{"formula": "monoclinic hafnium oxide", "sg": "#14", "case": "fluorine replacing oxygen neighboring niobium replacing hafnium (F_O–Nb_Hf), charge -1, spin 1/2, on the O site with 3 Hf at a mean 2.08 Å, about C1 symmetry, nucleus: Hf with 6 O at 2.04 to 2.20 Å and 1 F at 2.22 Å, 3.58 Å from the atom with the most spin", "xc": "r2SCAN on HSE06 geometries", "remark": "hardly checked against measurements for such a metal; this charge is never the stable one; the isotropic part lacks core polarization", "¹⁷⁷Hf Fermi contact hyperfine interaction [MHz]": 6.79, "axial part (A∥ − A_iso)/2 of the ¹⁷⁷Hf hyperfine tensor [MHz]": 0.23}